Calculated properties

InGaZnO4 in P2/m, no. 10, W_In defect, with an ordered cation distribution, In sublattice site surrounded by 6 O at 2.19 Å on average, net spin moment 1 μB when the charge is +2 and 2 μB when it is +1 / r²SCAN (remark: one charge would lose its carrier to a band; from an extrapolated curve; such barriers missed their lab check, and real ones can be far lower) / classical electron capture barrier at charge +2 from the configuration coordinate diagram 0.20 eV / Marcus barrier for conduction-band electron capture by the +2 charge state 0.19 eV / nonradiative hole capture barrier in the Marcus approximation, charge state +1 before capture 0.33 eV
4H-SiC, P_C-V_Si associate, at the h site of Si and the k site of C, spin moment 1 μB in charge state 0 and 0 μB in charge state -1 / HISS (remark: the same atoms are lower as another defect; the spin is unsure; it has rearranged away from the named sites; one charge would lose its carrier to a band; the carrier changes its orbital on the way; one vibration describes it poorly; from an extrapolated curve; such barriers missed their lab check, and real ones can be far lower) / classical electron capture barrier at charge 0 from the configuration coordinate diagram 1.73 eV
α-quartz SiO2 in P3221, Bi on Si's site, net spin 1 μB at charge 0 and 0 μB at charge -1 / r²SCAN (remark: one vibration describes it poorly; such barriers missed their lab check, and real ones can be far lower) / classical hole-capture energy barrier from the crossing of the configuration-coordinate curves, initial charge -1 0.96 eV / nonradiative hole capture barrier in the Marcus approximation, charge state -1 before capture 0.33 eV
m-HfO2, Bi_Hf defect, spin-polarized, total moment 0 μB at charge state +1 and 1 μB at charge state 0 / HISS (remark: one charge is never the lowest (negative U); the host also self-traps holes; such barriers missed their lab check, and real ones can be far lower) / classical hole-capture energy barrier from the crossing of the configuration-coordinate curves, initial charge 0 0.60 eV / nonradiative hole capture barrier in the Marcus approximation, charge state 0 before capture 0.43 eV